First-principles data

crystal  symmetry  functional  remark  energy relative to the diamond structure [meV/atom]
Ge (germanium)  Ia-3, cubic  LAK  doubtful: it includes the strain energy of another functional's geometry  221.0